{"formula": "single Rh adatom at an A-type step on Rh(111) with 50% Co in the edge row, at every other site", "xc": "transition-state theory on RPBE with PBEsol's prefactor", "remark": "the same calculation in r2SCAN+rVV10 missed its lab check on barriers; the added element's arrangement is assumed", "hop frequency per pathway along the bottom of the step at 25 °C [s⁻¹]": 1.3, "hop frequency per pathway along the bottom of the step at 100 °C [s⁻¹]": 450, "hop frequency per pathway along the bottom of the step at 250 °C [s⁻¹]": 370000, "hop frequency per pathway along the bottom of the step at 400 °C [s⁻¹]": 1.5e+07}
{"formula": "α-cristobalite SiO2(101) with single silanols (one OH per surface Si) at 4.9 per nm²", "case": "reaction O-WCl4* + GeH4 → O-WHCl3* + GeH3Cl (ligand swap with a co-reactant; following O-H* + WCl5 → O-WCl4* + HCl; the grafted W is bonded to one O and one OH of the surface), 1.63 nm² supercell", "xc": "transition-state theory on RPBE//r2SCAN+rVV10", "remark": "not checked against measurements", "log10 r (r in s⁻¹ per free site), from the gas phase at 1 Torr and 100 °C": -8.3, "log10 r (r in s⁻¹ per free site), from the gas phase at 1 Torr and 200 °C": -5.9, "log10 r (r in s⁻¹ per free site), from the gas phase at 1 Torr and 300 °C": -4.3, "log10 r (r in s⁻¹ per free site), from the gas phase at 1 Torr and 400 °C": -3.2}
{"formula": "bare Mo(110) versus hydroxylated monoclinic ZrO2(-111), with 4.5 bridging OH per nm²", "case": "initial uptake of MoCl5 after the inhibitor acetylacetone (enol) (100 Pa; a full layer wherever it stays), precursor pressure of 10 Pa", "xc": "transition-state theory on rev-vdW-DF2//r2SCAN+rVV10 (no better than guessing on published processes)", "remark": "this method missed its lab check on sticking probabilities; first steps on ideal surfaces, not a film's selectivity; the limits are for a further step that takes 1 s or no time; this approach missed its lab check on selectivity; uptake on Mo(110) is rough; uptake on ZrO2 may be too high", "lower limit of the common logarithm of the Mo(110)-to-ZrO2 uptake-rate ratio at 250 °C": 3.9, "lower limit of the common logarithm of the Mo(110)-to-ZrO2 uptake-rate ratio at 400 °C": 0.0, "lower limit of the common logarithm of the Mo(110)-to-ZrO2 uptake-rate ratio at 550 °C": -2.6, "upper limit of log10 of the uptake rate on Mo(110) over that on ZrO2 at 250 °C": 19.9, "upper limit of log10 of the uptake rate on Mo(110) over that on ZrO2 at 400 °C": 12.7, "upper limit of log10 of the uptake rate on Mo(110) over that on ZrO2 at 550 °C": 10.3}
{"formula": "4H-SiC", "sg": "P63mc", "case": "W on Si's site, 4H polytype, charge -1, spin 3/2, on the hexagonal site of Si, about C3v symmetry, nucleus: C with 3 Si at 1.84 to 1.85 Å and 1 W at 2.09 Å, 2.09 Å from the atom with the most spin", "xc": "DD-PBE0 on HSE06 geometries", "¹³C Fermi contact term a [MHz]": -7.55, "b(¹³C) (where A∥ = a + 2b) [MHz]": 0.38, "spin-up minus spin-down electron count in the atom's Voronoi cell [electrons]": 0.101}
{"formula": "cubic In2O3", "case": "Re(In), substitutional on Wyckoff letter d (multiplicity 24), surrounded by 6 oxygen atoms averaging 2.19 Å away", "xc": "G₀W₀@r2SCAN + r2SCAN relaxation energies", "remark": "a lower state may be missing; spin-orbit coupling matters here, and is left out; less sure for a partly filled d or f shell; an unsure finite-size correction; the host's gap may be too narrow; not converged with the cell's size; not checked against measurements", "(3+/4+) CTL above the VBM [eV]": 0.65}
{"formula": "TiN(100) (clean surface)", "case": "reaction MoF6 → MoF5* + F* at a full inhibitor layer of pyridine (bound by pyridine → C5H4N* + ½ H2; 4.5 per nm²), surface cell area 1.78 nm²", "xc": "optB88-vdW//r2SCAN+rVV10", "remark": "not checked against measurements; from a constrained structure, not a true saddle; the top may be a constrained point on the way into the layer", "ETS − E(separated reactants) [eV]": -1.15, "ΔETS = ETS(with inhibitor) − ETS(without inhibitor), best site on each surface [eV]": 2.81}
{"formula": "the Si vacancy on Si-terminated C49 TiSi2(110)", "case": "top atoms shifted to the lowest form found in the cut's own cell", "xc": "RPBE", "remark": "the same calculation in r2SCAN missed its lab check on pure metals' adatoms; a lower path may exist; uses lower magnetic states in which it wasn't relaxed; this form of the face wouldn't be stable in equilibrium", "activation energy for migration across [001] [eV]": 0.99}
{"formula": "H-terminated Ge(111)", "case": "reaction Ge2H6(g) + H* → GeH3* + GeH4(g) (exchange with a surface group; the molecule's Ge atom gives one of its own H atoms to the leaving group, and takes the surface's) at a surface Ge atom, 1.25 nm² supercell", "xc": "RPBE//r2SCAN+rVV10", "remark": "not checked against measurements; the saddle covers only part of the step", "activation energy from the adsorbed state [eV]": 1.41, "saddle-point energy relative to the separated reactants [eV]": 1.58, "barrier for the back reaction of the adsorbed products [eV]": 1.54, "energetic span δE, max(Ej − Ei) with state j after state i, desorption included [eV]": 1.58}
{"formula": "amorphous HfO2 with 6.7 OH per nm²", "case": "reaction O-H* + Ru(EtCp)2 → O-Ru(EtCp)* + EtCpH (Ru(EtCp)2 = bis(ethylcyclopentadienyl)ruthenium) at a full inhibitor layer of (dimethylamino)trimethylsilane (bound by SiMe3(NMe2) + H* → SiC3H9* + C2H7N; 2.5 per nm²), less one molecule per cell,, 1.19 nm² cell", "xc": "rev-vdW-DF2//r2SCAN+rVV10", "remark": "not checked against measurements; one patch of a glass that a learned potential made", "energy change of reaction from isolated reactants to adsorbed products [eV]": 1.00, "ΔE, separated reactants → separated products [eV]": 1.44}
{"formula": "single interstitial Cu atom in a-Pd80Si20", "case": "atom relaxed after insertion at the largest voids, unweighted mean over sites", "xc": "r2SCAN meta-GGA", "remark": "a learned potential made the glass", "electrons lost by Cu at its resting site (Bader analysis) [e]": 0.21, "V_Bader(Cu) at the energy minimum [Å^3]": 11.0, "atomic magnetic moment of Cu at a local energy minimum [μ_B]": 0.0, "distance from Cu to its nearest neighbor at rest [Å]": 2.45}
{"formula": "clean Ru(0001) surface", "case": "reaction C5H7O2* + H2 → Hacac + H* at a full inhibitor layer of acetylacetone (enol) (bound by Hacac → C5H7O2* + ½ H2; 2.5 per nm²), surface cell area 1.57 nm²", "xc": "r2SCAN+rVV10", "remark": "this method missed its lab check on layers' densities and losses; the adsorbed molecule has a nearly broken bond", "activation barrier from the adsorbed state [eV]": 0.35}
{"formula": "Mg", "sg": "I4/mmm", "xc": "r2SCAN + Boltzmann transport", "remark": "in this method it relaxed into a higher symmetry; the lattice has imaginary phonons at 295 K in one or more functionals", "λa at 295 K, electron mean free path from (ρλ)_a/ρph,a [nm]": 24.8, "phonon-limited electron mean free path at 295 K along the c axis, calculated as ρλ divided by the phonon-limited resistivity [nm]": 24.8, "λe along a (current-weighted, T = 295 K) [nm]": 25.9, "current-weighted electron MFP along c at 295 K [nm]": 25.9}
{"formula": "pristine GaN (10-10) facet", "case": "Cl atom (bonded to Ga of the surface) of reacted BCl3 (split into BCl2 (on N) and Cl (on Ga)), 1.01 nm⁻² coverage", "xc": "HSE06 ΔSCF on r2SCAN+rVV10 geometries", "remark": "not checked against measurements; other products may be lower", "ΔEB(Cl 2p3/2) relative to B-bonded Cl in BCl3 gas [eV]": -4.09}
{"formula": "Pt(001)/P4mm-PbTiO3(001)/Pt(001) junction in short circuit", "case": "21 cation planes thick, ending in PbO, fcc Pt strained to fit the film, abrupt single-domain model", "xc": "LDA on r2SCAN+rVV10 geometries", "remark": "the same calculation in r2SCAN+rVV10 missed its lab check; includes any change in the interface's bonding", "Φn(P away from electrode) − Φn(P toward electrode) [eV]": 0.33}
{"formula": "hydrogenated amorphous carbon (a-C:H) with 36% H (modelled as C96H54)", "case": "one Xe atom, at one cell's lowest site, centred 2.79 Å from the nearest atom of the undisturbed glass, closest contact Xe to H 2.85 Å", "xc": "r2SCAN+rVV10", "remark": "not checked against measurements; the glass is a bond-switching model", "solution energy E_sol (gas-phase reference, negative = bound) [eV]": -0.36, "E_sol(with ZPE) − E_sol(without ZPE) [eV]": 0.01}
{"formula": "β-Si3N4(0001) surface terminated with 6.0 OH nm⁻² and 6.0 NH nm⁻²", "case": "reaction O-H* + MoO2Br2 → O-MoOBr2(OH)*, 1.50 nm² slab cell, gas phase at 10 Pa", "xc": "transition-state theory on rev-vdW-DF2//r2SCAN+rVV10", "remark": "this method missed its lab check on sticking probabilities; a lower path may exist; the slab has a lower form; with estimated vibrations", "common logarithm of the forward reaction rate coefficient (per second, from the adsorbed state) at 250 °C": 2.0}
{"formula": "palladium cluster containing 3 atoms, supported on tungsten(110)", "case": "lowest-energy 3D or upright configuration", "xc": "r2SCAN+rVV10", "shortest Pd-Pd bond length in the cluster [Å]": 2.55, "shortest interatomic distance to W in the surface [Å]": 2.53, "total Bader charge of the cluster [e]": -1.14, "net Hirshfeld spin moment of the cluster [μ_B]": 0.0, "binding energy of the cluster to the surface, relative to the free cluster in the same frozen geometry (positive if bound) [eV]": 8.59}
{"formula": "α-AlF3(01-12), six-coordinated site", "case": "reaction Al* + 3 F* → Al vacancy + AlF3(g) at a top Al atom (originally bonded to 6 F), 1.92 nm² supercell", "xc": "rev-vdW-DF2//r2SCAN+rVV10", "remark": "not checked against measurements", "desorption energy of the volatile etch product [eV]": 4.82}
{"formula": "the aqueous cleavage of the Si-Cl bond of Si(OSiH3)2(OH)-Cl (a cluster model of SiO2 with leftover Cl) by water", "case": "3 further explicit waters, in pure water, an alternative to the lowest path found, direct path with no adduct", "xc": "ωB97M-V/SMD//B3LYP-D4", "remark": "this method missed its lab check", "maximum Gibbs energy rise from the reactants or any minimum to a later transition state at 25 °C [kJ mol⁻¹]": 45.2}
{"formula": "Cu", "sg": "Fm-3m, no. 225", "case": "exchange of a solute Ge atom with a neighboring Cu vacancy, jump vector (0, 0.5, 0.5) in fractional coordinates, jump length 2.53 Å", "xc": "LAK + a wind-force scattering model", "remark": "the same calculation in r2SCAN missed its lab check", "K (= Z*w·ρ, j ∥ jump direction, negative along the electron flow) [micro-ohm cm]": -360}
{"formula": "gas-phase dissociative electron attachment e⁻ + TaCl(NMe2) → Ta(NMe2)⁻ + Cl", "xc": "CCSD(T)//ωB97X-D3(BJ)", "remark": "not checked against measurements; a ground state's spin is unsure", "thermochemical threshold Eth(0 K) [eV]": 4.75}
{"formula": "amorphous In-Ga-Zn-O (In:Ga:Zn = 1:2:1)", "case": "O atom (bonded to 1 Ga and 2 Zn; 2.57 Å from the defect) at interstitial H (charge +1; as a hydroxyl; nearest metals Ga at 2.4 Å, Ga at 2.4 Å, Zn at 2.4 Å, Ga at 2.7 Å and Zn at 2.8 Å)", "xc": "r2SCAN meta-GGA", "remark": "such values missed their lab check; a learned potential made the glass", "oxygen-17 quadrupolar coupling C_Q [MHz]": 5.64, "EFG asymmetry parameter η": 0.26}
{"formula": "CH3CO(a) → CH3(a) + CO(a) on the molybdenum (111) surface", "xc": "r2SCAN+rVV10//rev-vdW-DF2", "remark": "the same calculation in rev-vdW-DF2 missed its lab check", "activation barrier relative to the adsorbed reactant [eV]": 0.69}
{"formula": "pair of neutral Mo and Au atoms in vacuum", "case": "spin-polarized (unrestricted), lowest state found", "xc": "scalar-relativistic PBE0", "remark": "unlike r2SCAN's", "Nα − Nβ at R = 1.5 Å": 3}
{"formula": "solid Ru(C5H4I)(C5H5) (C5H4I has SMILES Ic1cc[cH-]c1)", "case": "molecular crystal, space group Pc, 4 formula units per primitive cell, hypothetical packing copied from the Fe analogue", "xc": "rev-vdW-DF2", "remark": "this method missed its lab check on differences between like compounds; this functional's sublimation energies depend on the pseudopotentials", "ΔE_sub (static, no vibrations) [kJ mol⁻¹]": 99.3, "subl. enthalpy (298 K, ΔE_static − 2RT approximation) [kJ mol⁻¹]": 94.3, "negative of the intermolecular contribution to the lattice energy (−U_inter) [kJ mol⁻¹]": 100.4, "ΔE_relax (isolated molecule, crystal geometry → optimized geometry) [kJ mol⁻¹]": -1.1}
{"formula": "pair of neutral Cr and Mo atoms in vacuum", "case": "classical trajectories on the repulsive branch of the lowest potential curve found, at the stated c.m. energy", "xc": "scalar-relativistic MP2", "remark": "not checked against measurements; less sure, as one determinant describes the pair poorly; far from CCSD(T), as second order isn't enough", "σm at 100 eV [Å²]": 3.46, "σm at 300 eV [Å²]": 2.31, "σm at 1000 eV [Å²]": 1.34, "σm at 3000 eV [Å²]": 0.693}
{"formula": "MoZn7", "sg": "Fm-3m, no. 225", "case": "r2SCAN-relaxed structure", "xc": "DFT (PBEsol)", "specific Sharvin conductance, (001) plane [×10¹⁵ S/m²]": 0.442, "specific Sharvin conductance, (110) plane [×10¹⁵ S/m²]": 0.423, "specific Sharvin conductance, (111) plane [×10¹⁵ S/m²]": 0.417}
{"formula": "amorphous In-Ga-Zn-O (In:Ga:Zn = 2:1:2)", "case": "O atom (bonded to 2 In and 1 Ga; 2.69 Å from the defect) at interstitial H (charge -1; as H on metal; nearest metals Ga at 1.6 Å, Ga at 2.1 Å, Zn at 2.9 Å, Ga at 3.2 Å and Ga at 3.2 Å)", "xc": "LAK on r2SCAN geometries", "remark": "such values missed their lab check; a learned potential made the glass; usually not the lowest form at this charge", "oxygen-17 quadrupolar coupling C_Q [MHz]": 5.29}
{"formula": "SrPb3", "sg": "Pm-3m, no. 221", "case": "r2SCAN-relaxed structure", "xc": "LAK", "remark": "the lattice has imaginary phonons at 295 K in one or more functionals", "average carrier speed at the Fermi level [×10⁵ m/s]": 9.78}
{"formula": "bare Si(100), with buckled dimers (p(2×2))", "case": "Ti atom (bonded to 4 N, and to 2 Si of the surface) of intact adsorbed Ti(NMe2)4, coverage 0.85 per nm²", "xc": "HSE06 ΔSCF on r2SCAN+rVV10 geometries", "remark": "its lab check passed, but had no case like this; partly dissociated, with a bond stretched by over 18%; its calibration, in a metal, may not carry over; less sure, as electrons probably drifted into a level that the hole pulls down; less sure for a transition metal in a compound", "Ti 2p3/2 core-level binding energy (CLBE, from the surface's pre-adsorption vacuum level, aligned to one measured peak) [eV]": 460.62}
{"formula": "La6Pd13Zn4", "sg": "Im-3m, no. 229", "case": "r2SCAN-relaxed structure", "xc": "HSE06 + Boltzmann transport with a constant mean free path", "remark": "not checked against measurements", "transverse orbital magnetoresistance Δρ/ρ at Bλ = 100 T nm (averaged over three axes) [%]": 2.0, "transverse orbital magnetoresistance Δρ/ρ at Bλ = 1000 T nm (averaged over three axes) [%]": 56, "orbital Δρ∥/ρ0 averaged over three axes at Bℓ = 100 T·nm [%]": 2.2, "orbital Δρ∥/ρ0 averaged over three axes at Bℓ = 1000 T·nm [%]": 42}
{"formula": "amorphous InGaZnO4 with 6.9 OH per nm²", "case": "reaction O-SiHCl2* + H2O → O-SiHCl(OH)* + HCl (co-reactant's ligand exchange; following O-H* + SiHCl3 → O-SiHCl2* + HCl; the grafted Si is bonded to one O of the surface), 1.16 nm² cell", "xc": "rev-vdW-DF2//r2SCAN+rVV10", "remark": "r2SCAN+rVV10 missed its lab check on barriers; a higher saddle may lie on the way; a lower path may exist; one patch of a glass that a learned potential made; the saddle covers only part of the step", "activation energy from the adsorbed state [eV]": 1.17, "saddle-point energy relative to the separated reactants [eV]": 0.43, "barrier for the back reaction of the adsorbed products [eV]": 0.65}